Computed values

Formula & Symmetry & Case & Functional & Remark & Result \\
\hline
Ta2H & C2/m & - & DFT (PBE) & - & density of states within about 0.2 eV of the Fermi level 0.530 states/eV per atom; mean Fermi velocity 5.369 10⁵ m/s \\
CaCr2PAs & I4mm & - & PW91 & doubtful: it includes the strain energy of another functional's geometry & energy of formation -0.5 eV/atom \\
NaInS$_{2}$ & R$\bar{3}$m & using the NaBiS$_{2}$ cell parameters & HSE06@PBE & - & calculated smallest direct gap 2.407 eV \\
SnMoTe$_{4}$ & P3m1 & - & r²SCAN+rVV10 & - & density 6.841 g/cm³; mean distance to the nearest neighbour 2.842 Å; lattice constant a 3.856 Å; lattice constant c 13.66 Å; mean distance from the Te site to its 3 nearest neighbours 2.842 Å \\
Co3NiSiGe & Pm & - & r2SCAN meta-GGA & doubtful: it includes the strain energy of another functional's geometry & energy of formation -0.2 eV/atom \\
Heusler LiAg$_{2}$Sn & - & - & DFT (PBEsol) & - & energy of formation -0.3 eV/atom \\
Al$_{2}$SeS & Pmn2$_{1}$ & -0.5% [001] uniaxial strain & DFT (PBE) & - & energy relative to the unstrained cell 0.080 meV/atom; uniaxial stress, positive in tension -0.191 GPa \\
CsLiSnN$_{2}$ & P$\bar{4}$m2 & (001) in-plane biaxial strain of -0.5% & DFT (PBEsol) & - & lattice constant a 3.726 Å; lattice constant c 6.797 Å; density 5.044 g/cm³; mean distance to the nearest neighbour 2.295 Å; shortest distance from Cs to its first shell of neighbours 3.050 Å; longest distance from Cs to its first shell of neighbours 3.726 Å \\
Sn3S2Se4 & P3m1 & +1.5% uniaxial strain along [1-100] & HSE06@PBE & - & calculated band gap 1.2 eV \\
In3Na5O4 & I4/mmm & - & SevenNet-0 (machine-learned potential) & - & energy of formation -1.0 eV/atom \\
IrGa$_{3}$ & P4$_{2}$/mnm & - & r2SCAN meta-GGA & - & volume 18 Å³/atom \\
Cu3Au-type Pt$_{3}$Sn & - & under an applied pressure of 2.5 GPa & r2SCAN meta-GGA & - & lowest optical phonon at the zone centre (negative if imaginary) 90.66 cm⁻¹ \\
B2 AlNi & - & - & EAM (force field) & - & longitudinal speed of sound in a polycrystal 4.971 km/s; transverse speed of sound in a polycrystal 2.133 km/s; elastic Debye temperature 302.7 K \\
Bi$_{4}$PO$_{4}$Br & C2/m & - & r2SCAN meta-GGA & - & calculated smallest direct gap 0.582 eV \\
InGaP2 & P3m1 & +1.5% biaxial strain in the (0001) plane & vdW-DF & - & volume 26 Å³/atom \\
MoSe$_{2}$ (molybdenum diselenide) & - & freestanding sheet, using the MoS$_{2}$ cell parameters & DFT (PBEsol) & - & mean distance to the nearest neighbour 2.493 Å; height between the outermost atoms 3.425 Å; mean distance from the Se site to its 3 nearest neighbours 2.493 Å \\